DFT results

## Zr6TeSSe10 (space group P1)
DFT-LDA results
remark: doubtful: it includes the strain energy of another functional's geometry
excess enthalpy over a mechanical mixture of Cm Zr3SSe5 and Cm Zr3TeSe5: 2.375 meV/atom